## amorphous In-Ga-Zn-O (In:Ga:Zn = 10:1:1), In atom (bonded to 6 O; 3.97 Å from the defect) at an O vacancy holding one H (charge +1; as H on metal; the missing O was bonded to 2 In and 1 Ga; nearest metals In at 1.8 Å, In at 2.2 Å, Ga at 2.8 Å, In at 3.2 Å and In at 3.6 Å)
LAK on r²SCAN geometries results
remark: such values missed their lab check, which had only other elements; a learned potential made the glass
¹¹⁵In quadrupolar coupling constant C_Q: -189 MHz

## rutile germania, Pd_i defect
DD-RSH-CAM results
remark: a further charge may be stable; a lower state may be missing; this method missed its lab check
maximum stable charge state: 4 e
minimum stable charge state: 0.00 e

## amorphous gallium zinc oxide with an atomic Ga:Zn ratio of 1:1, O atom (neighbours Ga at 1.85 Å (which has 4 O), Zn at 1.95 Å (4 O), Zn at 1.98 Å (4 O)), defect-free melt-quenched model 2, after rearrangement to a lower-energy configuration, 1 eV broadening, energies calibrated against the measured peak of ZnO
LAK with a full core hole on r²SCAN geometries results
remark: such values missed their lab check; a learned potential made the glass
E_onset (O K-edge, σ = 0.25 Mb): 531.90 eV
O K-edge absorption centroid position in the 528–548 eV window: 538.49 eV
energy position of peak 1 of 3 in the O K-edge X-ray absorption near-edge structure: 535.1 eV
O K-edge NEXAFS peak energy (2nd peak out of 3): 537.8 eV
E_peak (O K-edge absorption, peak 3 of 3): 543.7 eV

## aluminum arsenide, Fe_Al defect, ground-state configuration in each charge state
r2SCAN results
remark: not checked against measurements
P_min (q = -1, E_F at VBM), lowest principal value of the elastic dipole tensor P_ij (P > 0 for expansion): -0.1 eV
middle principal elastic dipole moment at charge -1, Fermi level at VBM (sign convention: positive expands the crystal): -0.1 eV
largest principal elastic dipole component, q = -1, Fermi level referenced to and set at the VBM (positive sign for lattice dilation): 0.9 eV

## amorphous Ga-Zn oxide (Ga:Zn = 1:5), Ga atom (bonded to 4 O; 3.85 Å from the defect) at interstitial H (charge -1; as H on metal; nearest metals Zn at 1.6 Å, Ga at 1.7 Å, Ga at 3.1 Å, Zn at 3.2 Å and Zn at 3.4 Å)
r2SCAN results
remark: such values missed their lab check; a learned potential made the glass; usually not the lowest form at this charge
NQCC C_Q for Ga-71: -12.8 MHz
quadrupolar asymmetry parameter η_Q: 0.49

## 4H-silicon carbide, Nb_Si defect, 4H, Si(k) site, charge state -1, 2 unpaired electrons, free-carrier scattering neglected, directionally averaged
PBEsol (partly with r²SCAN force constants) + T-matrix and Boltzmann transport results
remark: the same calculation in r2SCAN missed its lab check on dopants that give free carriers; the defect's scattering is probably a little low; leaves out scattering by the defect's spin or reorientation; rough, as its electronic state depends on the k-points; sensitive to a small gap between the defect's levels
defect concentration giving Δκ_L/κ_L,0 = −10% at 300 K: 1.2e+18 cm⁻³
defect concentration giving Δκ_L/κ_L,0 = −50% at 300 K: 3.6e+19 cm⁻³

## Si(111) with a single hydrogen atom chemisorbed on each first-layer silicon atom, etch step (*Si)3Si• + XeF2(g) → (*Si)3SiF + XeF(g) (the dangling bond taking F from XeF2), supercell cross-section 1.15 nm²
HSE06-D3(BJ)//r²SCAN+rVV10 results
remark: not checked against measurements; other bonds change too
reaction energy ΔE_r (free reactants → free products): -3.27 eV
desorption energy of the gas-phase product: 2.77 eV

## P diffusion into the Al-terminated RuAl(100) surface, P coverage 1.4 nm⁻², inward, lowest-energy surface site → lowest-energy site at 2.15–4.3 Å depth
BEEF-vdW on rescaled rev-vdW-DF2 geometries results
remark: not checked against measurements; the saddle leads to a state with a displaced host atom
overall barrier height excluding zero-point energy: 4.14 eV